freestanding ZrO2 membrane with (100) faces and 6 cation layers, derived from the monoclinic P21/c polymorph, 1 HF adsorbed on each surface per 28 Å² cell by PBEsol on r2SCAN+rVV10 geometries (remark: not checked against measurements; sensitive to the arrangement of H) -> vacuum-level difference ΔE_vac between the two sides (absolute value) 0.00 eV
isolated slab with 8 metal-atom layers built from bulk ferroelectric Pca21 HfO2 in the (110) orientation, polar c axis, coverage of 3 NH3 per 36 Å² on each face by PBEsol on r2SCAN+rVV10 geometries (remark: not checked against measurements; some molecules are loosely bound and turn easily; sensitive to the arrangement of H) -> vacuum-level difference ΔE_vac between the two sides (absolute value) 0.01 eV